At the PBE level, La5Fe4AuAl15 in I4mm shows an a-axis lattice constant of 4.259 angstrom and a c-axis length of 55.33 angstrom.
According to PBE, ScIn3N4 in Pm-3m (remark: without LO-TO splitting) has a highest-frequency Γ mode without LO–TO splitting of 471 cm^-1.